C4H10N2O4 (space group Pccn) ((010) plane strained biaxially by +2%, remaining dimensions unchanged) was studied in HSE06+D3(BJ), where its mean electron effective mass equals 2.65 m_e.

Within r2SCAN+rVV10, Cd1 Cl6 Pb2 (space group P-31m) is found to have a mean electron effective mass of 0.67 m_e.

ordered SnTe0.25S1.75 (space group P3m1) (+1.5% equibiaxial strain in (0001)) was studied in r2SCAN+D3(BJ), where its mean electron effective mass equals 0.45 m_e.

Within rVV10, SiCl4 (space group I-43m) (at 1 GPa) is found to have a mean electron effective mass of 0.72 m_e.

Within DFT (LDA), Al1 Sb1 Se1 (space group P2_1/m) is found to have a mean electron effective mass of 0.62 m_e.

Within DFT (PBEsol), Be2SnSiPAs3 (space group P1) is found to have a mean electron effective mass of 0.29 m_e.

O8 S1 Te1 Zn2 (space group P-4m2) was studied in DFT (PBEsol), where its mean electron effective mass equals 0.48 m_e.

Within mBJ, Cl6 Cs1 I1 (space group R-3) (-4.5% equibiaxial strain in (0001)) (remark: doubtful) is found to have a mean electron effective mass of 2.05 m_e.

RbKSrCr2O8 (space group R3m) was studied in hybrid DFT (HSE06), where its mean electron effective mass equals 2.61 m_e.

Within DFT (PBEsol), Hg1 Se3 Te3 Zn5 (space group P3m1) (remark: doubtful: the gap is so narrow that the bands may be inverted) is found to have a mean electron effective mass of 0.05 m_e.

Cd1 Li2 S2 Se2 Si1 (space group Fmm2) was studied in hybrid DFT (HSE06), where its mean electron effective mass equals 0.24 m_e.

Within hybrid DFT (HSE06), corundum-type In2O3 (space group R-3c) is found to have a mean electron effective mass of 0.20 m_e. In the lab, In2O3 (Ia-3) shows an electron mass of 0.3 m_e (density-of-states).

K3 O4 Sb1 (space group P-43n) was studied in DFT (LDA), where its mean electron effective mass equals 0.46 m_e.

C1 Se2 (space group P4_2/mnm) (at a pressure of 1.5 GPa) was studied in GLLB-SC (remark: doubtful), where its mean electron effective mass equals 0.79 m_e.

Nb1 O4 Rb3 (space group I-42m) (+3% equibiaxial strain in (100)) was studied in SCAN, where its mean electron effective mass equals 0.60 m_e.

Ga2 Mg1 Se4 (space group P-42m) was studied in hybrid DFT (HSE06), where its mean electron effective mass equals 0.18 m_e.

ZnInAsTe (space group R3m) was studied in DFT (r2SCAN), where its mean electron effective mass equals 0.05 m_e.

Al1 La4 N1 O8 Si1 (space group P2_1/c) was studied in DFT (r2SCAN), where its mean electron effective mass equals 0.70 m_e.

Within DFT (r2SCAN), Au1 Rh1 S2 (space group P6_3/mmc) is found to have a mean electron effective mass of 0.37 m_e.

Within PBEsol+D3, ilmenite ZnSnO3 (-3% [0001] uniaxial strain) is found to have a mean electron effective mass of 0.18 m_e.

ordered Ga0.625Al0.375Te0.375Se0.625 (space group P3m1) (at a pressure of 2 GPa) was studied in DFT (LDA) (remark: doubtful: the result may owe much to the strain of another method's geometry), where its mean electron effective mass equals 0.39 m_e.

Bi3 O16 Sb1 V4 (space group P2) (-0.8% equibiaxial strain in (100)) was studied in DFT (PBEsol), where its mean electron effective mass equals 1.38 m_e.

C4H5ClN2O4 (space group P21/c) (at 3 GPa) was studied in r2SCAN+rVV10, where its mean electron effective mass equals 3.20 m_e.

Within HSEsol+SOC, C4H10NO5Re (space group Pca2_1) (at a pressure of 2 GPa) (remark: doubtful) is found to have a mean electron effective mass of 6.67 m_e.

Within HSE06+D3, C4H10N2O2 (space group Pnma) ((100) plane strained biaxially by +1.6%, remaining dimensions unchanged) is found to have a mean electron effective mass of 2.27 m_e.

Within DFT (r2SCAN), B1 K3 Sb2 (space group C2/c) is found to have a mean electron effective mass of 0.68 m_e.

Within r2SCAN+rVV10, Hf2PtSe4Te2 (space group Cm) is found to have a mean electron effective mass of 0.82 m_e.

C2H10N2O5 (space group P2_12_12) (+0.8% equibiaxial strain in (100)) was studied in r2SCAN+D3(BJ), where its mean electron effective mass equals 1.79 m_e.

Within vdW-DF2, Cd2 Pb1 S1 Se2 (space group Imm2) is found to have a mean electron effective mass of 0.28 m_e.

ordered K0.5Li0.5NbS3 (space group R3) ((10-10) plane strained biaxially by +3%, remaining dimensions unchanged) was studied in DFT (r2SCAN) (remark: doubtful), where its mean electron effective mass equals 1.23 m_e.

O4 Pb2 Ti1 (space group I4/mmm) was studied in hybrid DFT (HSE06) (remark: doubtful), where its mean electron effective mass equals 0.67 m_e.

BiTlF6 (space group Fm-3m) (+2.4% uniaxial strain along [001], other dimensions held) was studied in DFT (r2SCAN), where its mean electron effective mass equals 0.43 m_e.